gaseous SnF(NH2)3 (name: triamidofluorotin) was studied in ωB97X-D3(BJ), where its zero-point energy equals 2.137 eV. Within ωB97X-D3(BJ), gaseous GaO(OH) (name: hydroxooxogallium) is found to have a zero-point energy of 0.422 eV.